Computed values

With r2SCAN+rVV10, we obtain for EuGa2Te4 (space group Cccm) an electric field gradient V<sub>zz</sub> at Eu of 4.13 ×10²¹ V/m², a η<sub>Q</sub>(Eu) of 0.72, a magnitude of C<sub>Q</sub>(Eu) of 90.2 MHz, a Eu NQR frequency ν<sub>NQR</sub> (highest line) of 25.0 MHz, an electric field gradient V<sub>zz</sub> at Ga of -1.01 ×10²¹ V/m² and a η<sub>Q</sub>(Ga) of 0.65. With r2SCAN+rVV10, we obtain for monoclinic CsRbSiSe<sub>2</sub>S (space group C2/m) an electric field gradient V<sub>zz</sub> at Cs of 4.86 ×10²¹ V/m², a η<sub>Q</sub>(Cs) of 0.85, a magnitude of C<sub>Q</sub>(Cs) of 0.403 MHz, a Cs NQR frequency ν<sub>NQR</sub> (highest line) of 0.080 MHz, an electric field gradient V<sub>zz</sub> at Rb of 3.04 ×10²¹ V/m² and a η<sub>Q</sub>(Rb) of 0.02. With r²SCAN, we obtain for CaTlH (space group P4/nmm) an electric field gradient V<sub>zz</sub> at H of -0.08 ×10²¹ V/m², a η<sub>Q</sub>(H) of 0.00, a magnitude of C<sub>Q</sub>(H) of 0.0053 MHz and a H NQR frequency ν<sub>NQR</sub> (highest line) of 0.004 MHz. Calculations on triclinic NiRh<sub>3</sub>Ir (space group P-1) with r²SCAN yield an electric field gradient V<sub>zz</sub> at Ni of 0.88 ×10²¹ V/m², a η<sub>Q</sub>(Ni) of 0.24, a magnitude of C<sub>Q</sub>(Ni) of 3.45 MHz and a Ni NQR frequency ν<sub>NQR</sub> (highest line) of 1.74 MHz. With r²SCAN, we obtain for Ba8Ca3Nb5O24 (space group I4/mmm) an electric field gradient V<sub>zz</sub> at Ba of 3.95 ×10²¹ V/m², a η<sub>Q</sub>(Ba) of 0.80, a magnitude of C<sub>Q</sub>(Ba) of 22.5 MHz and a Ba NQR frequency ν<sub>NQR</sub> (highest line) of 12.4 MHz. Calculations on monoclinic Sc<sub>4</sub>AgAl (space group C2/m) with r²SCAN yield an electric field gradient V<sub>zz</sub> at Ag of 4.05 ×10²¹ V/m², a η<sub>Q</sub>(Ag) of 0.71, an electric field gradient V<sub>zz</sub> at Al of 0.55 ×10²¹ V/m², a η<sub>Q</sub>(Al) of 0.98, a magnitude of C<sub>Q</sub>(Al) of 1.93 MHz and an Al NQR frequency ν<sub>NQR</sub> (highest line) of 0.513 MHz. With r²SCAN, we obtain for Sr3Ta2O8 (space group R-3m) an electric field gradient V<sub>zz</sub> at Ta of 0.83 ×10²¹ V/m², a η<sub>Q</sub>(Ta) of 0.00, a magnitude of C<sub>Q</sub>(Ta) of 63.7 MHz and a Ta NQR frequency ν<sub>NQR</sub> (highest line) of 13.6 MHz. Calculations on tetragonal Hf<sub>2</sub>MoAl (space group P4/mmm) with r²SCAN yield an electric field gradient V<sub>zz</sub> at Hf of 14.1 ×10²¹ V/m², a η<sub>Q</sub>(Hf) of 0.82, a magnitude of C<sub>Q</sub>(Hf) of 1145 MHz, a Hf NQR frequency ν<sub>NQR</sub> (highest line) of 228 MHz, an electric field gradient V<sub>zz</sub> at Mo of -2.34 ×10²¹ V/m² and a η<sub>Q</sub>(Mo) of 0.00. With r²SCAN, we obtain for cubic Pd<sub>3</sub>Ag<sub>2</sub>S (space group P4<sub>1</sub>32) an electric field gradient V<sub>zz</sub> at Ag of -0.75 ×10²¹ V/m², a η<sub>Q</sub>(Ag) of 0.00, an electric field gradient V<sub>zz</sub> at S of 1.55 ×10²¹ V/m², a η<sub>Q</sub>(S) of 0.00, a magnitude of C<sub>Q</sub>(S) of 2.60 MHz and a S NQR frequency ν<sub>NQR</sub> (highest line) of 1.30 MHz. Calculations on Rb3PaGe2O8 (space group P-3m1) with r²SCAN yield an electric field gradient V<sub>zz</sub> at Pa of 6.12 ×10²¹ V/m², a η<sub>Q</sub>(Pa) of 0.00, an electric field gradient V<sub>zz</sub> at Ge of -10.7 ×10²¹ V/m², a η<sub>Q</sub>(Ge) of 0.00, a magnitude of C<sub>Q</sub>(Ge) of 50.5 MHz and a Ge NQR frequency ν<sub>NQR</sub> (highest line) of 8.42 MHz. With r²SCAN, we obtain for orthorhombic Sr<sub>2</sub>CaAg (space group Pnma) an electric field gradient V<sub>zz</sub> at Sr of 1.91 ×10²¹ V/m², a η<sub>Q</sub>(Sr) of 0.78, a magnitude of C<sub>Q</sub>(Sr) of 14.1 MHz, a Sr NQR frequency ν<sub>NQR</sub> (highest line) of 2.23 MHz, an electric field gradient V<sub>zz</sub> at Ca of -1.75 ×10²¹ V/m² and a η<sub>Q</sub>(Ca) of 0.25. With r2SCAN+U, we obtain for rhombohedral Rb<sub>4</sub>CaPu<sub>3</sub>O<sub>8</sub> (space group R-3m) an electric field gradient V<sub>zz</sub> at Ca of 3.31 ×10²¹ V/m², a η<sub>Q</sub>(Ca) of 0.03, a magnitude of C<sub>Q</sub>(Ca) of 3.26 MHz and a Ca NQR frequency ν<sub>NQR</sub> (highest line) of 0.699 MHz. With r2SCAN+rVV10, we obtain for PdZr6Cl15 (space group Im-3m) an electric field gradient V<sub>zz</sub> at Pd of 0.00 ×10²¹ V/m², an electric field gradient V<sub>zz</sub> at Zr of -6.81 ×10²¹ V/m², a η<sub>Q</sub>(Zr) of 0.00, a magnitude of C<sub>Q</sub>(Zr) of 29.0 MHz and a Zr NQR frequency ν<sub>NQR</sub> (highest line) of 8.70 MHz. With r²SCAN, we obtain for orthorhombic Ca<sub>4</sub>CuAgN<sub>2</sub> (space group Amm2) an electric field gradient V<sub>zz</sub> at Cu of -2.78 ×10²¹ V/m², a η<sub>Q</sub>(Cu) of 0.96, a magnitude of C<sub>Q</sub>(Cu) of 14.8 MHz, a Cu NQR frequency ν<sub>NQR</sub> (highest line) of 8.45 MHz, an electric field gradient V<sub>zz</sub> at Ag of 6.61 ×10²¹ V/m² and a η<sub>Q</sub>(Ag) of 0.67. With r²SCAN, we obtain for orthorhombic GdWB<sub>4</sub> (space group Pbam) an electric field gradient V<sub>zz</sub> at Gd of -8.12 ×10²¹ V/m², a η<sub>Q</sub>(Gd) of 0.59, a magnitude of C<sub>Q</sub>(Gd) of 249 MHz, a Gd NQR frequency ν<sub>NQR</sub> (highest line) of 132 MHz, an electric field gradient V<sub>zz</sub> at W of -9.24 ×10²¹ V/m² and a η<sub>Q</sub>(W) of 0.05. Calculations on CoSn2 (space group Cmce) with r²SCAN yield an electric field gradient V<sub>zz</sub> at Co of 0.80 ×10²¹ V/m², a η<sub>Q</sub>(Co) of 0.93, a magnitude of C<sub>Q</sub>(Co) of 8.13 MHz and a Co NQR frequency ν<sub>NQR</sub> (highest line) of 1.58 MHz.